Simulation summary

crystal	symmetry	case	theory	result
NbCu2Al	P4mm	-	rSCAN	volume 13.9 Å^3/atom
GaBP2	P3m1	-	HSE06	lowest zone-centre optic mode frequency (negative when imaginary) 73.24 cm-1
MgCd4Se5	R3m	-2.4% biaxial strain in the (0001) plane	r²SCAN	lowest zone-centre optic mode frequency (negative when imaginary) 23.32 cm-1
L12 TiPd3	Pm-3m	-	optPBE-vdW	density of states within about 0.2 eV of the Fermi energy 0.674 states/eV per atom; average Fermi velocity 1.953 10⁵ m/s
ordered Ba0.5Sr0.5Te	R3m	-	PBEsol	volume 38.9 Å^3/atom
Cu3Cd	Pm-3m	at the lattice parameters of Au3Cd	r²SCAN	mean nearest-neighbour distance 2.944 Å; avg. NN distance at the Cu site (12 neighbors) 2.944 Å
ordered Ta0.5Nb0.5W2Mo	P-4m2	-	PET-MAD-S 1.6 (machine-learned potential)	volume 16.4 Å^3/atom
BaMoF6	R-3m	-	TASK	largest single-site spin moment (m_max) 1.851 μ_B